Simulation summary

| Compound | Symmetry | expt. | Functional | Remark | Formation energy [eV/atom] |
|---|---|---|---|---|---|
| ZnCaSO | Pmm2 | - | PBEsol | - | -1.57 |
| SrAs2Se4 | P1 | - | TM | - | -0.64 |
| IrCuK2H6 | P-3m1 | - | LDA | - | -0.40 |
| BiAg6PSe8 | F-43m | - | N12 | - | 0.01 |
| In3Se | R-3m | - | vdW-DF3-opt1 | doubtful: it includes the strain energy of another functional's geometry | -0.21 |
| V5Ba5O14 | P-3m1 | - | mBEEF | doubtful: it includes the strain energy of another functional's geometry | -2.99 |
| Bi2Sc2Sb2Te9 | Cm | - | N12 | doubtful: it includes the strain energy of another functional's geometry | -0.46 |
| YPo | Fm-3m | - | r2SCAN+rVV10 | - | -1.15 |
| Mo2KRb5Se8 | P-42m | - | MACE-MPA-0 (machine-learned potential) | - | -0.88 |
| Zn2IrCa | Cmcm | - | optB88-vdW | doubtful: it includes the strain energy of another functional's geometry | -0.43 |
| Ga5Sr | P6/mmm | - | r2SCAN | - | -0.26 |
| BiSrO3 | R-3 | - | r2SCAN | - | -1.97 |
| Cu5MnGe2 | Amm2 | - | PBEsol | not the ground state | 0.01 |
| Ba6RuPtPd8Au8 | P2 | - | r2SCAN+rVV10 | - | -0.53 |
| Ti2HfS3Se3 | Cm | - | BEEF-vdW | - | -1.30 |
| Sr2In2Al | C2/m | - | r2SCAN | - | -0.50 |
| Ga8Se5S3 | P3m1 | - | SevenNet-0+D3(BJ) (machine-learned potential) | - | -0.62 |
| CdCaBaPAs | Cmc21 | - | LDA | doubtful: it includes the strain energy of another functional's geometry | -0.99 |
| CoTa4Si | I422 | - | LDA | doubtful: it includes the strain energy of another functional's geometry | -0.45 |
| β-Cr2N | - | formation enthalpy = -114.22 kJ/mol, or -0.39461 eV/atom (298 K) | r2SCAN | - | -0.25 |
| PtZrSe2Te2 | Cm | - | r2SCAN+D3(BJ) | - | -0.83 |
| ScNi2Sb | Fm-3m | - | LDA | - | -0.57 |
| ZrAgZn2 | Fm-3m | - | PBEsol | - | -0.21 |
| InNiBi | F-43m | - | MACE-MPA-0 (machine-learned potential) | - | -0.05 |